* CsKAuP in P2_1/m, at 2 GPa: r²SCAN (remark: doubtful) orientationally averaged electronic relative permittivity εr,∞ 6.565, orientationally averaged refractive index in the long-wavelength limit 2.562
* BaSr2Pd6Sn3 in C2/m: PET-MAD-S 1.6 (machine-learned potential) Voigt–Reuss–Hill shear modulus 25.33 GPa, isotropic Young's modulus in the Voigt–Reuss–Hill (VRH) scheme 66.23 GPa, highest Γ-point phonon frequency of the simulation cell 195.0 1/cm, BaPd2Sn–SrPd2Sn mixing energy (R-3m endmembers as reference) 5.392 meV/atom, νH 0.307, vL (polycrystal) 3.521 km/s
* In5SnSb3Te in P1, uniaxial ε_[010] = -3.6%, ε⊥ = 0: HSE computed E_gap 0.3 eV
* Nb2Mn3Si in R-3m: HSE net spin moment 1.3 Bohr magnetons per atom
* Ag4SiGeTe6 in Cm: SevenNet-l3i5 (machine-learned potential) formation energy from the elements -0.1 eV atom⁻¹
* Au4Sn2Se3STe2 in P1, at the lattice parameters of Ag4Sn2Se3STe2: GGA-PBEsol (remark: without LO-TO splitting) highest Γ-point phonon frequency 354 1/cm
* Ti4PtZn in Cmmm: r2SCAN+SOC cell volume per atom 16 Å3/atom
* RbNaZnS2 in C2/c, +3.6% shear strain between [010] and [100]: RS-DDH+SOC computed Eg (direct) 4.200 eV